First-principles data

Within rev-vdW-DF2, monoclinic KSnBr₂F (P2₁/m) is found to have a density ρ of 4.09 g/cc and a ΔE vs. competing phases of -13 meV atom⁻¹. Cu3PS4 (Pmn21) was studied in r2SCAN meta-GGA, where its density ρ equals 4.24 g/cc, its ΔE vs. competing phases equals -64 meV atom⁻¹ and its cohesive energy equals 3.73 eV per atom. tetragonal Ta₅Se₂ (I4/mmm) was studied in optB86b-vdW, where its density ρ equals 13.43 g/cc, its ΔE vs. competing phases equals 3 meV atom⁻¹ and its total DOS at the Fermi energy equals 0.64 per eV per atom. Nb5Bi (C2/m) was studied in r2SCAN meta-GGA, where its density ρ equals 9.81 g/cc, its ΔE vs. competing phases equals 88 meV atom⁻¹, its cohesive energy equals 5.68 eV per atom and its total DOS at the Fermi energy equals 0.87 per eV per atom. Within r2SCAN meta-GGA, monoclinic AgGaGe₂Se₆ (Cc) is found to have a density ρ of 4.85 g/cc, a ΔE vs. competing phases of 10 meV atom⁻¹ and a cohesive energy of 3.26 eV per atom. In experiments on AgGaGe2Se6 (orthorhombic, Fdd2), the density is 4.959 g/cm³ (calculated from X-ray cell). Within r2SCAN meta-GGA, triclinic Ca₁₀AlTi₈TaSi₁₀O₅₀ (P1̄) is found to have a density ρ of 3.74 g/cc, a ΔE vs. competing phases of 1 meV atom⁻¹ and a cohesive energy of 6.55 eV per atom. Within r2SCAN meta-GGA, monoclinic Sc₂Ni₅B₄ (C2/m) is found to have a density ρ of 5.94 g/cc, a cohesive energy of 5.58 eV per atom and a total DOS at the Fermi energy of 0.446 per eV per atom. CaPtCd (Pnma) was studied in r2SCAN+rVV10, where its density ρ equals 8.86 g/cc, its ΔE vs. competing phases equals -20 meV atom⁻¹, its cohesive energy equals 3.99 eV per atom and its total DOS at the Fermi energy equals 0.34 per eV per atom.